{"formula": "ordered Mg₀.₂₅Zn₀.₇₅O", "sg": "#156", "case": "-3% [0001] uniaxial strain", "xc": "PBE", "energy relative to the unstrained structure [meV atom⁻¹]": 4.553, "applied uniaxial stress (σ > 0 for tension) [GPa]": -3.474}
{"formula": "ordered In₀.₂₅Ga₀.₇₅Se₀.₅S₀.₅", "sg": "#156", "case": "-1.5% equibiaxial strain in (0001)", "xc": "PBE+D3(BJ)", "energy relative to the unstrained structure [meV atom⁻¹]": 4.105, "mean biaxial stress (tension positive) [GPa]": -1.754}
{"formula": "bct tin", "sg": "#139", "case": "-1.2% [100] uniaxial strain", "xc": "MACE-MPA-0 (machine-learned potential)", "energy relative to the unstrained structure [meV atom⁻¹]": -0.367, "applied uniaxial stress (σ > 0 for tension) [GPa]": 0.326}
{"formula": "ZrMoCN", "sg": "P-3m1", "case": "-3% biaxial strain in the (0001) plane", "xc": "PET-MAD-S 1.6 (machine-learned potential)", "energy relative to the unstrained structure [meV atom⁻¹]": 24.68, "mean biaxial stress (tension positive) [GPa]": -11.47}
{"formula": "KLaTi₂O₆", "sg": "#121", "case": "+1.6% equibiaxial strain in (001)", "xc": "PET-OMat-S (machine-learned potential)", "energy relative to the unstrained structure [meV atom⁻¹]": 5.585, "mean biaxial stress (tension positive) [GPa]": 4.495}
{"formula": "ordered Ge₀.₂₅Si₀.₇₅O₂", "sg": "#5", "case": "-1% [001] uniaxial strain", "xc": "LDA", "energy relative to the unstrained structure [meV atom⁻¹]": 0.243, "applied uniaxial stress (σ > 0 for tension) [GPa]": -0.509}
{"formula": "CoNiSi₄", "sg": "#12", "case": "+2.25% shear deformation between [010] and [001]", "xc": "PET-MAD-S 1.6 (machine-learned potential)", "energy relative to the unstrained structure [meV atom⁻¹]": 1.738, "stress in shear [GPa]": 1.956}
{"formula": "CoNiO2", "sg": "P2/m", "case": "+1.2% biaxial strain in the (001) plane", "xc": "rigid-ion Morse (force field)", "remark": "doubtful: it relaxed to a cell whose proportions differ from the given one's by over 8%", "energy relative to the unstrained structure [meV atom⁻¹]": 2.619, "mean biaxial stress (tension positive) [GPa]": 3.620}
{"formula": "Ta₂O₅ (tantalum pentoxide)", "sg": "#55", "case": "biaxially strained by +2.4% in the (010) plane, cell otherwise fixed", "xc": "LDA", "energy relative to the unstrained structure [meV atom⁻¹]": 2.522, "mean biaxial stress (tension positive) [GPa]": 1.252}
{"formula": "B₃N₂P", "sg": "#44", "case": "+1.6% uniaxial deformation along [100], cell otherwise fixed", "xc": "GFN1-xTB (tight binding)", "energy relative to the unstrained structure [meV atom⁻¹]": 3.444, "applied uniaxial stress (σ > 0 for tension) [GPa]": 8.683}
{"formula": "KMgAs", "sg": "P4/nmm", "case": "+1.5% biaxial strain in the (100) plane", "xc": "PBE", "energy relative to the unstrained structure [meV atom⁻¹]": 2.232, "mean biaxial stress (tension positive) [GPa]": 0.857}
{"formula": "Hf₂ZrS₆", "sg": "#148", "case": "+2.25% equibiaxial strain in (0001)", "xc": "PET-OMat-S+D3(BJ) (machine-learned potential)", "energy relative to the unstrained structure [meV atom⁻¹]": 10.82, "mean biaxial stress (tension positive) [GPa]": 3.467}
{"formula": "ordered Ga₀.₆Al₀.₄N", "sg": "#119", "case": "+2% uniaxial deformation along [100], cell otherwise fixed", "xc": "PBE", "energy relative to the unstrained structure [meV atom⁻¹]": 4.419, "applied uniaxial stress (σ > 0 for tension) [GPa]": 6.768}
{"formula": "YbH₂ (ytterbium dihydride)", "sg": "#62", "case": "+1% [100] uniaxial strain", "xc": "MACE-MPA-0 (machine-learned potential)", "energy relative to the unstrained structure [meV atom⁻¹]": 0.287, "applied uniaxial stress (σ > 0 for tension) [GPa]": 0.818}
{"formula": "ordered In₀.₅Al₀.₅N", "sg": "#8", "case": "-2.25% [010] uniaxial strain", "xc": "PET-OMat-S (machine-learned potential)", "energy relative to the unstrained structure [meV atom⁻¹]": 4.684, "applied uniaxial stress (σ > 0 for tension) [GPa]": -5.126}
{"formula": "zinc-blende hafnium carbide", "sg": "#216", "case": "+2.4% [111] uniaxial strain", "xc": "SevenNet-l3i5+D3(BJ) (machine-learned potential)", "energy relative to the unstrained structure [meV atom⁻¹]": 4.231, "applied uniaxial stress (σ > 0 for tension) [GPa]": 3.692}
{"formula": "GeBiSbTe₄", "sg": "#3", "case": "+2.4% equibiaxial strain in (001)", "xc": "PBE", "energy relative to the unstrained structure [meV atom⁻¹]": 4.352, "mean biaxial stress (tension positive) [GPa]": 0.866}
{"formula": "TiNb₃CN₃", "sg": "#123", "case": "+1% equibiaxial strain in (001)", "xc": "r2SCAN", "remark": "doubtful", "energy relative to the unstrained structure [meV atom⁻¹]": 3.744}
{"formula": "α-germanium selenide", "case": "-3% [001] uniaxial strain", "xc": "LDA", "energy relative to the unstrained structure [meV atom⁻¹]": 1.538, "applied uniaxial stress (σ > 0 for tension) [GPa]": -0.727}
{"formula": "ordered Sn₀.₂₅Ge₀.₅Si₀.₂₅O₂", "sg": "#10", "case": "-1% equibiaxial strain in (001)", "xc": "rigid-ion Morse (force field)", "energy relative to the unstrained structure [meV atom⁻¹]": 2.772, "mean biaxial stress (tension positive) [GPa]": -4.642}
{"formula": "HgBa2CuO4", "sg": "P4/mmm", "case": "+1.5% uniaxial strain along [100], other dimensions held", "xc": "MACE-MPA-0 (machine-learned potential)", "energy relative to the unstrained structure [meV atom⁻¹]": 1.615, "applied uniaxial stress (σ > 0 for tension) [GPa]": 1.786}
{"formula": "ordered Zn₀.₅Cd₀.₅Te", "sg": "#115", "case": "biaxially strained by +3.6% in the (001) plane, cell otherwise fixed", "xc": "LDA", "energy relative to the unstrained structure [meV atom⁻¹]": 23.23, "mean biaxial stress (tension positive) [GPa]": 3.348}
{"formula": "WSe₂ (tungsten diselenide)", "case": "2D sheet, +1.2% equibiaxial in-plane strain", "xc": "PBE", "energy relative to the unstrained structure [meV atom⁻¹]": 3.864, "average in-plane stress (tensile positive) [N/m]": 1.666}
{"formula": "WZ indium phosphide", "case": "+1.6% uniaxial deformation along [11̄00], cell otherwise fixed", "xc": "SevenNet-l3i5 (machine-learned potential)", "energy relative to the unstrained structure [meV atom⁻¹]": 2.257, "applied uniaxial stress (σ > 0 for tension) [GPa]": 1.660}